First-principles data

HSE06 predicts that Sm2Ge2O7 (C2/m) has a density of 5.68 g/cm³ and an energy relative to competing phases of 9 meV/atom.